## WMoSe2Te2 (space group P-6m2)
LDA results
cell volume per atom: 21.5 A^3/atom

## Ba2TiNbO6 (space group P4/mmm)
GGA-PBE results
D_calc: 6.231 g/cm3
⟨dNN⟩: 2.198 Å
unit-cell edge length a: 4.085 Å
c-axis length: 8.166 Å
mean distance between the barium site and the 12 closest atoms: 2.889 Å

## HfTa2MoC4 (space group R3m)
r²SCAN results
E_form: -0.66 eV/atom

## Al2Ir (space group P4/mmm, No. 123), +2% biaxial strain parallel to (001)
MACE-MPA-0 (machine-learned potential) results
E(ε) − E(0): 14.06 meV per atom
average in-plane stress (tensile positive): 6.362 GPa